First-principles data

## •Si≡O3 defect near the SiO2/Si(110) interface, 4.3 Å into the amorphous SiO2 from interface 2, total charge 0, reaction: Si• + H2 → Si-H + H
r²SCAN+rVV10 results
remark: one path at one site in one model; the reactants have a lower arrangement; the same calculation in HSE06 missed its lab check
barrier for the forward reaction: 0.22 eV

## a C dangling bond (backed by three Si) near the interface of SiO2 on the polar faces of 4H-SiC, 0.8 Å into the 4H-SiC from interface 2, the C face, (000-1), of 4H-SiC against SiO2, total charge 0, reaction: C• + NH3 → C-NH2 + H
HISS results
remark: one path at one site in one model; not checked against measurements
barrier for the forward reaction: 3.69 eV
backward barrier: 1.28 eV
energy difference between final and initial states, E_f − Ei: 2.41 eV

## SiO2 on Si0.75Ge0.25(001) pseudomorphic to Si, Si dangling bond (backed by two Si and one Ge, a model of the Pb1 centre) near the interface, 1.0 Å into the Si0.75Ge0.25 from interface 1, total charge 0, reaction: Si-H + HF → Si-F + H2
HSE06 hybrid DFT results
remark: one path at one site in one model; the reactants have a lower arrangement; not checked against measurements
barrier for the forward reaction: 1.63 eV

## Ga3≡N• dangling bond near the Si3N4/polar GaN interfaces, 1.0 Å into the GaN from interface 2, the N face, (000-1), of GaN against Si3N4, total charge 0, reaction: among the atoms of N• + H2, a step that breaks N-Si and forms N-H and Si-N
HSE06 hybrid DFT results
remark: one path at one site in one model; a more direct path may be much lower; the dangling bond's spin starts on another atom; not checked against measurements
barrier for the forward reaction: 1.04 eV

## model 2 of the a-SiO2/a-InGaZnO4 interface with a nearby oxygen vacancy, 1.8 Å into the amorphous SiO2 from interface 2, total charge 0, reaction: the O vacancy + H2 → 2 H on its cations
RPBE results
remark: one path at one site in one model; not checked against measurements
barrier for the forward reaction: 1.96 eV
backward barrier: 1.57 eV
energy difference between final and initial states, E_f − Ei: 0.38 eV

## silicon dangling bond with two Si neighbors and one O neighbor, near the interface of a HfO2/SiO2 bilayer on Si(001), 0.6 Å into the Si from interface 1, the upper (001) face of Si against SiO2, total charge 0, reaction: Si• + H2S → Si-SH + H
RPBE results
remark: one path at one site in one model; the released atom ends up bonded, not free; more than one step, with one saddle converged; not checked against measurements
barrier for the forward reaction: 0.19 eV
backward barrier: 1.15 eV

## O-vacancy defect near the interface between GeO2 and Ge(001), 5.1 Å into the amorphous GeO2 from interface 2, total charge 0, reaction: Ge-Ge + H2 → Ge-H + H-Ge
HSE06 hybrid DFT results
remark: one path at one site in one model; may include a change elsewhere in the stack; not checked against measurements
barrier for the forward reaction: 1.55 eV
backward barrier: 2.57 eV
energy difference between final and initial states, E_f − Ei: -1.02 eV